Computed values

AlCaSi (space group P-6m2); r2SCAN; theoretical density 2.36 g/cm³; ΔE vs. competing phases 5 meV atom⁻¹; crystal binding energy relative to isolated atoms 3.89 eV/atom; total DOS at the Fermi energy 0.36 per eV per atom
Cl$_{4}$O$_{3}$SSe (space group P-1); r2SCAN+D4; theoretical density 2.58 g/cm³; ΔE vs. competing phases -3 meV atom⁻¹
brookite O$_{2}$Ti (space group Pbca); r2SCAN; theoretical density 4.12 g/cm³; ΔE vs. competing phases -146 meV atom⁻¹; crystal binding energy relative to isolated atoms 6.78 eV/atom; vs measured: density = 4.11 g/cm³ (brookite); O2Ti (phase not stated): cohesive energy = 1913 kJ/mol (standard enthalpy of atomisation at 298 K)
KBaHgBi (space group Pbcm); r2SCAN; theoretical density 6.40 g/cm³; ΔE vs. competing phases 62 meV atom⁻¹; crystal binding energy relative to isolated atoms 2.11 eV/atom; total DOS at the Fermi energy 0.02 per eV per atom
H$_{2}$MnO$_{3}$ (space group Cc); r2SCAN+U; theoretical density 4.00 g/cm³; ΔE vs. competing phases 78 meV atom⁻¹; vs measured: H2MnO3 (amorphous): density = 2.58 g/cm³
NaBe4O4 (space group P-6m2); r2SCAN+rVV10; theoretical density 1.26 g/cm³; ΔE vs. competing phases 269 meV atom⁻¹; crystal binding energy relative to isolated atoms 5.54 eV/atom; total DOS at the Fermi energy 0.11 per eV per atom
CmHf$_{2}$Ta$_{2}$C$_{5}$ (space group C2/m); r2SCAN; theoretical density 13.58 g/cm³; ΔE vs. competing phases 53 meV atom⁻¹; crystal binding energy relative to isolated atoms 7.79 eV/atom; total DOS at the Fermi energy 0.18 per eV per atom
C$_{2}$NiW$_{2}$ (space group I4/mmm), without spin polarization; r2SCAN; theoretical density 13.77 g/cm³; crystal binding energy relative to isolated atoms 7.01 eV/atom; total DOS at the Fermi energy 0.52 per eV per atom
Bi$_{2}$Ca$_{4}$O (space group I4/mmm); r2SCAN+rVV10; theoretical density 5.40 g/cm³; ΔE vs. competing phases -75 meV atom⁻¹; crystal binding energy relative to isolated atoms 4.16 eV/atom
Ca$_{2}$Ge (space group Pnma); r2SCAN+rVV10; theoretical density 3.08 g/cm³; ΔE vs. competing phases -75 meV atom⁻¹; crystal binding energy relative to isolated atoms 3.56 eV/atom
In$_{2}$S$_{4}$Zn (space group Pbam); PBE; theoretical density 4.40 g/cm³; ΔE vs. competing phases 134 meV atom⁻¹; crystal binding energy relative to isolated atoms 3.07 eV/atom; vs measured: In2S4Zn (layered hexagonal): density = 4.38 g/cm³
Ga$_{2}$MgMn$_{6}$Sn$_{4}$ (space group Amm2); r2SCAN; theoretical density 6.96 g/cm³; crystal binding energy relative to isolated atoms 3.17 eV/atom; total DOS at the Fermi energy 0.513 per eV per atom
PbMn2O3 (space group C2/c); r2SCAN+U; theoretical density 5.82 g/cm³; ΔE vs. competing phases 75 meV atom⁻¹
BaO$_{6}$P$_{2}$ (space group Pc); r2SCAN; theoretical density 3.62 g/cm³; crystal binding energy relative to isolated atoms 5.58 eV/atom; vs measured: BaO6P2 (amorphous): density = 3.66 g/cm³ (melt-quenched glass)
MnO (space group P63mc); r2SCAN+U; theoretical density 4.41 g/cm³; ΔE vs. competing phases 25 meV atom⁻¹; vs measured: MnO (manganosite, Fm-3m): density = 5.365 g/cm³ (from cell volume)
F$_{6}$K$_{2}$Sn (space group Fm-3m); r2SCAN; theoretical density 3.45 g/cm³; crystal binding energy relative to isolated atoms 4.08 eV/atom
Cd$_{2}$Fe$_{2}$Mn$_{5}$S$_{10}$ (space group C2); r2SCAN+rVV10; theoretical density 3.74 g/cm³; crystal binding energy relative to isolated atoms 4.04 eV/atom
Ni$_{3}$O$_{12}$Re$_{4}$ (space group Im-3); PBE; theoretical density 9.16 g/cm³; ΔE vs. competing phases 223 meV atom⁻¹; crystal binding energy relative to isolated atoms 5.56 eV/atom; total DOS at the Fermi energy 0.55 per eV per atom
NaCoFeO4 (space group Pc); r2SCAN+U; theoretical density 4.36 g/cm³; ΔE vs. competing phases 58 meV atom⁻¹
As$_{3}$Ba (space group C2/m); r2SCAN+rVV10; theoretical density 5.48 g/cm³; ΔE vs. competing phases -26 meV atom⁻¹; crystal binding energy relative to isolated atoms 3.65 eV/atom; total DOS at the Fermi energy 0.06 per eV per atom
Bi$_{2}$HfO$_{4}$Se (space group Pc); r2SCAN+rVV10; theoretical density 9.80 g/cm³; crystal binding energy relative to isolated atoms 5.32 eV/atom
Cd$_{2}$KMn$_{2}$P$_{3}$ (space group R-3m); r2SCAN+rVV10; theoretical density 4.41 g/cm³; crystal binding energy relative to isolated atoms 3.06 eV/atom
GeNiPt (space group Pnma); r2SCAN; theoretical density 13.33 g/cm³; ΔE vs. competing phases 30 meV atom⁻¹; crystal binding energy relative to isolated atoms 5.08 eV/atom; total DOS at the Fermi energy 0.17 per eV per atom
CGe$_{3}$Hf$_{3}$Ta$_{2}$ (space group C2/m); r2SCAN; theoretical density 12.94 g/cm³; ΔE vs. competing phases 62 meV atom⁻¹; crystal binding energy relative to isolated atoms 6.78 eV/atom; total DOS at the Fermi energy 0.22 per eV per atom
CaSnN2 (space group R-3m); r2SCAN+rVV10; theoretical density 5.98 g/cm³; ΔE vs. competing phases -129 meV atom⁻¹; crystal binding energy relative to isolated atoms 4.52 eV/atom
CoF$_{8}$Ge (space group P2$_{1}$/c); r2SCAN+U; theoretical density 3.81 g/cm³; ΔE vs. competing phases 9 meV atom⁻¹
ordered Sr$_{1.25}$Ca$_{0.75}$Si (space group Pm); r2SCAN; theoretical density 2.99 g/cm³; ΔE vs. competing phases 4 meV atom⁻¹; crystal binding energy relative to isolated atoms 3.35 eV/atom
AlF$_{6}$LiMg (space group P-31c); r2SCAN; theoretical density 3.25 g/cm³; crystal binding energy relative to isolated atoms 5.07 eV/atom
CsMgH3 (space group Pm-3m); r2SCAN; theoretical density 3.49 g/cm³; ΔE vs. competing phases 56 meV atom⁻¹; crystal binding energy relative to isolated atoms 2.16 eV/atom
Ni$_{4}$TlY (space group F-43m); r2SCAN; theoretical density 10.12 g/cm³; ΔE vs. competing phases 36 meV atom⁻¹; crystal binding energy relative to isolated atoms 4.37 eV/atom; total DOS at the Fermi energy 0.67 per eV per atom
K$_{2}$MnS$_{2}$ (space group Ibam); r2SCAN+rVV10; theoretical density 2.51 g/cm³; ΔE vs. competing phases -39 meV atom⁻¹; crystal binding energy relative to isolated atoms 3.64 eV/atom
Cs3Na2Os2O11 (space group P1); r2SCAN; theoretical density 4.87 g/cm³; crystal binding energy relative to isolated atoms 4.29 eV/atom